DFT results

At the r²SCAN level, tetragonal Mg1 Mn1 Sn4 in I4/mcm shows a magnitude of m_s(Mn) with SOC of 3.64 μ_B. At the r²SCAN+U+rVV10 level, WMo2Br12 in P-31m shows a magnitude of m_s(Mo) with SOC of 2.28 μ_B. At the r²SCAN+rVV10 level, orthorhombic Bi1 Ca1 Eu2 Na3 Sb2 in Amm2 shows a magnitude of m_s(Eu) with SOC of 6.93 μ_B. At the r²SCAN level, Hf8FeCo2 in C2/m shows a magnitude of m_s(Fe) with SOC of 1.27 μ_B. At the r²SCAN level, monoclinic Au3 Sc2 Zr1 in P2/m shows a magnitude of m_s(Zr) with SOC of 0.40 μ_B and a total spin magnetic moment with spin-orbit coupling of 0.80 μB per formula unit. According to r²SCAN, FeRh5Pt6 in Immm has a magnitude of m_s(Fe) with SOC of 3.47 μ_B. According to r²SCAN+U+rVV10, monoclinic Cr1 F8 Hg2 in C2/m has a magnitude of m_s(Cr) with SOC of 1.64 μ_B and a total spin magnetic moment with spin-orbit coupling of 2.00 μB per formula unit. At the r²SCAN+U level, monoclinic Li2 Nb1 O6 U1 in P2_1/c shows a magnitude of m_s(U) with SOC of 0.84 μ_B. According to r²SCAN+U, orthorhombic Bi1 Cr1 O4 in Fddd has a magnitude of m_s(Cr) with SOC of 0.83 μ_B and a total spin magnetic moment with spin-orbit coupling of 0.99 μB per formula unit. According to r²SCAN+U, tetragonal Ba2 O6 Ta1 V1 in I4/mmm has a magnitude of m_s(V) with SOC of 1.51 μ_B. According to r²SCAN+rVV10, monoclinic La2 Np1 Rb3 Te6 in C2/m has a magnitude of m_s(Np) with SOC of 3.71 μ_B and a total spin magnetic moment with spin-orbit coupling of 3.88 μB per formula unit. According to r²SCAN, Na3Mn2HfS6 in C2/m has a magnitude of m_s(Mn) with SOC of 4.06 μ_B. According to r²SCAN+U, tetragonal Hf1 Mn1 O6 Sn1 in P4_2nm has a magnitude of m_s(Mn) with SOC of 2.65 μ_B. At the r²SCAN+U+rVV10 level, monoclinic Cl6 Rb1 W1 in C2/c shows a magnitude of m_s(W) with SOC of 0.62 μ_B. According to r²SCAN, W2Fe3Co in P63/mmc has a magnitude of m_s(Fe) with SOC of 2.59 μ_B, a magnitude of m_s(Co) with SOC of 1.81 μ_B and a total spin magnetic moment with spin-orbit coupling of 9.37 μB per formula unit. At the r²SCAN+rVV10 level, monoclinic Pu2 Se6 Tl3 Y1 in C2/m shows a magnitude of m_s(Pu) with SOC of 4.63 μ_B. According to r²SCAN, orthorhombic Cr1 Sb1 Ti1 in Pnma has a magnitude of m_s(Ti) with SOC of 0.70 μ_B and a magnitude of m_s(Cr) with SOC of 3.19 μ_B. At the r²SCAN+rVV10 level, AuOsBr6 in C2/m shows a magnitude of m_s(Au) with SOC of 0.33 μ_B and a magnitude of m_s(Os) with SOC of 1.07 μ_B. At the r²SCAN+U level, monoclinic Cl8 K1 Np1 Sr2 in P2/m shows a magnitude of m_s(Np) with SOC of 3.58 μ_B and a total spin magnetic moment with spin-orbit coupling of 3.88 μB per formula unit. According to r²SCAN, monoclinic Np1 O8 P2 Ra1 in C2/c has a magnitude of m_s(Np) with SOC of 2.54 μ_B. According to r²SCAN, triclinic Ni7 Pd1 Pt3 in P1 has a magnitude of m_s(Ni) with SOC of 0.89 μ_B, a magnitude of m_s(Pd) with SOC of 0.27 μ_B, a magnitude of m_s(Pt) with SOC of 0.35 μ_B and a total spin magnetic moment with spin-orbit coupling of 6.97 μB per formula unit. According to r²SCAN+rVV10, monoclinic Co1 Pd1 Sb6 in C2/m has a magnitude of m_s(Co) with SOC of 0.33 μ_B and a total spin magnetic moment with spin-orbit coupling of 0.36 μB per formula unit. At the r²SCAN+U level, trigonal Ca1 Fe4 O8 Ra1 in P-31m shows a magnitude of m_s(Fe) with SOC of 3.66 μ_B. At the r²SCAN level, trigonal Bi1 O6 Rh1 Sb1 in P-31c shows a magnitude of m_s(Rh) with SOC of 0.34 μ_B and a total spin magnetic moment with spin-orbit coupling of 0.76 μB per formula unit.